Compound & Space group & System & Method & Remark & Result \\
\hline
HgCd4Te5 & I-4 & - & r2SCAN & - & total magnetic moment per atom 0.0 μB/atom \\
ZnCuAgSiTe$_4$ & I$\bar{4}$ & - & r²SCAN+rVV10 & without LO-TO splitting & ω$_{max}$(Γ) 345 cm^-1 \\
Pd$_2$BaS$_4$ & P2$_1$/m & - & r2SCAN & - & total magnetic moment per atom 0.0 μB/atom \\
Cu$_5$Pd$_7$Y & Imm2 & - & r2SCAN & - & volume 15 Å³ per atom \\
Na2ZnSnO4 & Pc & - & HSE06 & - & theoretical E$_g$ 3.5 eV \\
Pd$_2$Th$_5$ & C2/c & (20$\bar{1}$) surface plane & r2SCAN & - & work function Φ 3.4 eV \\
Hf$_2$GeAs$_3$ & P$\bar{4}$m2 & - & r2SCAN & - & total magnetic moment per atom 0.0 μB/atom \\
W$_2$ScCsO$_8$ & P$\bar{3}$m1 & - & r²SCAN+rVV10 & - & total magnetic moment per atom 0.0 μB/atom \\